A nickel substitutional on gallium in wurtzite GaN (space group P6$_{3}$mc) (charge 0, spin 3/2, about C3v symmetry, nucleus: Ga with 4 N at 1.94 to 1.95 Å, 3.18 Å from the atom with the most spin, mean of 6 alike) was studied in DD-PBE0 on HSE06 geometries, where its e²qQ/h for ⁶⁹Ga equals -1.72 MHz and its spin-up minus spin-down electron count in the atom's Voronoi cell equals 0.005 electrons.
A carbon substitutional on oxygen in β-Ga$_{2}$O$_{3}$ (charge +1, spin 1/2, on the O site with 3 Ga at a mean 1.87 Å, about Cs symmetry, nucleus: Ga with 5 O at 1.91 to 2.10 Å and 1 C at 2.27 Å, 2.27 Å from the atom with the most spin) was studied in r2SCAN on HSE06 geometries (remark: this charge is never the stable one; the sign means little, as η is near 1), where its e²qQ/h for ⁶⁹Ga equals 11.0 MHz.